{"formula": "SnGeSiN4", "sg": "P21/m", "xc": "SevenNet-l3i5 (machine-learned potential)", "polycrystalline shear modulus in the Voigt-Reuss-Hill approximation [GPa]": 55.52, "Young's modulus (Voigt–Reuss–Hill average) [GPa]": 149.4, "isotropic Poisson ratio (VRH)": 0.345, "HV (empirical estimate) [GPa]": 8.383, "longitudinal sound speed in the polycrystalline material [km s⁻¹]": 6.947, "vt (polycrystal) [km s⁻¹]": 3.378}
{"formula": "Ta3Nb3C2N", "sg": "P3", "case": "S substituting for C (site 2 of 2), 25% S", "xc": "DFT-PBEsol", "lattice constant a [angstrom]": 5.401, "unit cell dimension c [angstrom]": 4.999, "average distance from the dopant site to its 6 nearest neighbors [angstrom]": 2.336, "change in average atomic volume [%]": 4.090}